First-principles data

tetragonal Ni15ZnSi4 [P4/mmm, No. 123]
functional: DFT (r2SCAN)
ΔE_f: -0.4 eV atom⁻¹

hexagonal PtIn3Ga3Ge2 [P-62m, No. 189]
functional: DFT (r2SCAN)
ΔE_f: -0.1 eV atom⁻¹